Calculated properties

1. single palladium adatom at an A-type step, with its square microfacet, on Ir(111): transition-state theory on PBEsol with r2SCAN+rVV10's prefactor (remark: the same calculation in r2SCAN+rVV10 missed its lab check on barriers) hop frequency per pathway on the terrace at 25 °C 8.3e+08 s⁻¹, hop frequency per pathway on the terrace at 100 °C 3.9e+09 s⁻¹, hop frequency per pathway on the terrace at 250 °C 2.3e+10 s⁻¹, hop frequency per pathway on the terrace at 400 °C 6.2e+10 s⁻¹